InGaZnO4 (amorphous), O atom (bonded to 1 In and 2 Ga; 2.86 Å from the defect) at interstitial H (charge -1; as H on metal; nearest metals Zn at 1.7 Å, Ga at 1.7 Å, Ga at 3.1 Å, In at 3.4 Å and In at 3.4 Å) by HSE06 on r2SCAN geometries (remark: such values missed their lab check; a learned potential made the glass; usually not the lowest form at this charge; includes a lasting rearrangement of the glass) => ¹⁷O NMR quadrupolar coupling parameter C_Q -3.68 MHz
a-In–Ga–Zn–O with cation ratio In:Ga:Zn = 4:1:1, O atom (bonded to 3 In and 1 Ga at 1.94 to 2.25 Å), quenched, defect-free, sample ID 1 by LAK on r2SCAN geometries (remark: such values missed their lab check; a learned potential made the glass) => ¹⁷O NMR quadrupolar coupling parameter C_Q 1.56 MHz
bare α-quartz SiO2(0001), closed by siloxane bridges, band of the symmetric C-H stretch of CH3 bonded to C (4 modes per cell) at the reacting site after the step Hf(NEtMe)4 → Hf(NEtMe)3* + NEtMe*, cell area 1.4 nm² by r2SCAN+rVV10 (remark: not checked against measurements; the product may have lower forms) => infrared intensity I⊥ (per cell, field perpendicular to the surface plane) 42 km/mol
aluminum (space group No. 225), free-standing 0.92 nm thick (111) film, 4 atomic layers thick, [1-21] transport direction, T = 300 K by PBEsol on rescaled r2SCAN geometries (remark: not checked against measurements) => G_ball/W 16.5 G₀/nm, G_ballistic/A 1.38 ×10¹⁵ S/m², area-normalized ballistic conductance relative to bulk 0.921, conductivity ratio σ/σ_bulk assuming equal, constant relaxation times 0.758
a-In–Ga–Zn–O with cation ratio In:Ga:Zn = 10:1:1, nearest metal to an H on metal at an O vacancy holding one H (charge +1) by r2SCAN ΔSCF (remark: not checked against measurements; a learned potential made the glass) => 1σ scatter in ΔEB(In 3d) over 11 sites where the atom is In 0.18 eV
gas-phase reaction Ca(dmae)2 → Ca(dmae) + dmae, dmae: 2-dimethylaminoethoxo by ωB97M(2)//PBE0-D3(BJ) (remark: not checked against measurements) => bond-breaking enthalpy at 298 K 452.3 kJ/mol
gaseous Ge(SiH3)3⁻, singlet, anion of: tris(silyl)germanium by ωB97X-D3(BJ) => charge on the Ge atom from Hirshfeld population analysis (HPA) -0.30 e, Hirshfeld charge on each silyl ligand -0.23 e
hafnium (space group No. 194), Mg on Hf's site at the I2 stacking fault on (0001) by r²SCAN => nearest-neighbour distance of Mg at the site closest to the fault plane 3.183 Å, shortest interatomic distance to Mg at a site far from the fault 3.135 Å, relaxation volume Ω_rel in the bulk-like region distant from the fault -1.6 Å^3
CH3F adsorbed on Si(100)-(2×1), with one Cl on each dimer atom, coverage 0.85 per nm², intact by r2SCAN+rVV10 (remark: not checked against measurements) => adsorption energy (negative if bound) -0.17 eV
a-InGaO (In:Ga = 2:1), O atom (neighbours Ga at 1.86 Å (which has 4 O), In at 2.04 Å (5 O), In at 2.13 Å (6 O); 3.12 Å from the defect) at an O vacancy holding one H (charge -1; as H on metal; the missing O was bonded to 2 In and 1 Ga; nearest metals In at 1.8 Å, In at 2.2 Å, Ga at 2.9 Å, Ga at 3.2 Å and Ga at 3.2 Å) by r2SCAN ΔSCF (remark: not checked against measurements; a learned potential made the glass; it may ionize in a larger cell; metals trap two of the electrons, and in HSE06 such forms are almost never as stable as charge +1; without the cell's charged background, about 0.2 eV higher per unit of positive charge) => core-electron binding energy shift ΔCEBE of O 1s from the O mean in the defect-free film 0.05 eV
gas-phase reaction Ga(acac) + H2O → Ga(OH) + Hacac, acac: acetylacetonato by ωB97M-V (remark: not checked against measurements; the saddle lies below the separated products; the barrier from the reactants' complex may be much higher) => enthalpy of activation at 298 K (one step, relative to separated reactants) 15.4 kJ/mol, single-step activation free energy from separated reactants at 298 K and 1 bar 56 kJ/mol, single-step activation free energy from separated reactants at 500 K and 1 bar 86 kJ/mol, single-step activation free energy from separated reactants at 700 K and 1 bar 116 kJ/mol, activation entropy at 298 K and 1 bar for a single step, relative to separated reactants -138 J/(mol K)
formation of C3H5⁻ (allyl anion) and neutral Fe by DEA to gaseous Fe(allyl) by ωB97M-V//ωB97X-D3(BJ) (remark: not checked against measurements; a ground state's spin is unsure) => thermochemical reaction threshold ΔE(0 K) 0.60 eV
gaseous SiHMe2Cl, name: chlorodimethylsilane by B2GP-PLYP-D3(BJ)//ωB97X-D3(BJ) (remark: not checked against measurements; the ion is at best metastable) => negative-ion vertical detachment energy 1.75 eV
B2 RuSc, relaxed using the r2SCAN functional by r2SCAN + Boltzmann transport with a constant mean free path (remark: this method missed its lab check) => Hall carrier density at 295 K from the absolute value of the average Hall coefficient 6.90 ×10²² cm⁻³, Hall mobility at 295 K normalized to a 1 nm mean free path 1.39 cm2/V·s
AgInSe2 (space group R-3m), r2SCAN structure by GGA-PBEsol (remark: it has a gap, or nearly one, in some functional, so may be no metal; the lattice has imaginary phonons at 295 K in one or more functionals) => ⟨vF⟩ 4.68 ×10⁵ m/s
the gas-phase reaction SiH3Et → SiH2Et + H by ωB97M(2)//PBE0-D3(BJ) => bond-breaking enthalpy at 298 K 389.3 kJ/mol
bare Mo(110), reacted GaMe3 (split into CH3Ga (on Mo) and 2 × CH3 (on Mo)), coverage 0.89 per nm² by r2SCAN on r2SCAN+rVV10 geometries (remark: other products may be lower) => work function of the adsorbate-covered surface 4.12 eV
ferroelectric orthorhombic hafnium oxide, tin hopping between interstitial positions, path: the lowest for long-range travel along one line, charge +4 by HSE (remark: depends on the cell's size; not checked against measurements) => migration energy ΔEm 2.71 eV, volume of migration, defined as +∂Em/∂p -1.3 Å^3, dE_m/dε for in-plane biaxial strain, (001) plane (ε > 0 in tension) 45 meV/%, strain coefficient of the migration energy under uniaxial tension along [100] 13 meV/%
polar orthorhombic (Pca21) ZrO2 with La on 6.25% of the cation sites and compensating vacancies on 1.56% of the O sites, with the dopants filling adjacent cation planes in turn, normal to the polar phase's b axis, stress-free, Zr30La2O63 cell, uniform polarization reversal with the polar and spacer layers swapping roles by HSE06 on r2SCAN+rVV10 geometries => calculated band gap Eg (at the transition state) 4.9 eV
O migration toward the Ni/Si-terminated (111) face of NiSi from just beneath it, axes b < a < c, 1.3 O atoms/nm², from its most stable site 2.15 to 4.3 Å deep to that up to 2.15 Å deep by rev-vdW-DF2 + harmonic transition-state theory (remark: not checked against measurements; a lower minimum on the inner side makes the barrier from there higher; rough, as the saddle is mainly a motion of other atoms; the saddle leads to a state with a displaced host atom) => log₁₀(k/s⁻¹) at 200 °C 5.9, log₁₀(k/s⁻¹) at 300 °C 7.1, log₁₀(k/s⁻¹) at 400 °C 8.0
gas-phase dissociative ionization e⁻ + PH2(NEtMe) → PH(NEtMe)⁺ + H + 2 e⁻ by PBE0-D3(BJ)//ωB97X-D3(BJ) (remark: not checked against measurements) => thermochemical reaction threshold ΔE(0 K) 9.66 eV
(110) surface of copper, initially bare, with 8.4 chlorine atoms added per square nanometer, recoil ejection of Cl from the surface, individual trajectory of chlorine recoiling perpendicularly outward from the very top of the slab, initial kinetic energy 4.011 eV, 2 Cl–Cu bonds to the surface, 0 K, 0.72 nm² cell by r2SCAN molecular dynamics => net upward shift of the chlorine atom 13.13 fs into the trajectory 0.58 Å, net upward shift of the chlorine atom 24.88 fs into the trajectory 1.03 Å, net upward shift of the chlorine atom 42.28 fs into the trajectory 1.56 Å, net upward shift of the chlorine atom 64.49 fs into the trajectory 2.08 Å
*CH3NC + *O → *CH2NC + *OH on W(110) by harmonic transition-state theory on r2SCAN+rVV10//rev-vdW-DF2 (remark: the same calculation in rev-vdW-DF2 missed its lab check on barriers) => base-10 logarithm of the per-site forward rate constant in s⁻¹ at 200 °C and unit coverages -7.4, base-10 logarithm of the per-site forward rate constant in s⁻¹ at 300 °C and unit coverages -3.9, base-10 logarithm of the per-site forward rate constant in s⁻¹ at 400 °C and unit coverages -1.5, log10 of the reverse rate constant in s⁻¹ at 300 °C, per site at unit coverages 8.3
phosphorus at the symmetric [1-10] tilt boundary Σ3 (112) of fcc rhodium, segregant areal density 1.41 nm^-2 by GGA-PBEsol (remark: the same calculation in r2SCAN missed its lab check) => strongest-binding-site segregation energy, relative to the most stable site in bulk Rh (negative if bound) -1.29 eV